Simulation summary

r2SCAN+rVV10 predicts that the reaction O-Co(C5H5)* + H2O + H2O → O-Co(OH)* + CpH + H2O (co-reactant's ligand exchange; following O-H* + CoCp2 → O-Co(C5H5)* + CpH; the grafted Co is bonded to one O and one OH of the surface) on α-cristobalite SiO2(101) with 4.9 single silanols per nm² (1.63 nm² cell) (remark: the reference surface isn't in its lowest form; the reference surface relaxed to a lower form) has a TS distance between the H and O atoms that become bonded of 0.99 angstrom, a TS distance between the H and C atoms that become bonded of 1.40 angstrom, a TS distance between the Co and O atoms that become bonded of 1.88 angstrom, a transition-state interatomic distance of the O–H bond broken in the reaction, smaller of two values of 1.36 angstrom, a transition-state interatomic distance of the O–H bond broken in the reaction, larger of two values of 1.76 angstrom and a length of the shortest of 5 scissile Co–C bonds in the TS geometry of 2.05 angstrom.